Computed values

When NaLiC2 [Imm2] is calculated with MACE-MPA-0+D3(BJ) (machine-learned potential), the ΔE_mix vs. Immm LiC and Immm NaC is 74.44 meV/atom.